First-principles data

formula & case & theory & remark & result \\
\hline
V_O near the SiO2/polar-face 4H-SiC interface (model 3) & 5.2 Å deep in amorphous SiO2 (interface 2, C-face 4H-SiC(000-1)/SiO2), site with 2 Si neighbours, Fermi energy at the 4H-SiC valence-band top, O2 reference molecules & HISS & one site in one model; not converged with the cell's size; not checked against measurements & formation energy (q = +2) 4.32 eV \\
atomic H adsorbed on Ru(0001) precovered with 1.9 Me-amd per nm² & 1.59 nm² cell, Me-amd: N,N'-dimethylacetamidinate & rev-vdW-DF2 & this method missed its lab check on clean surfaces & formation energy with H2(g) as the reference state -0.53 eV \\
AlCl3F on the Al-terminated (110) surface of D0₂₃ ZrAl3 & - & rev-vdW-DF2 & this method missed its lab check; some starts fell apart, so it may be short-lived & formation energy w.r.t. Al(s) + HCl(g) + HF(g) + H2(g) -6.93 eV \\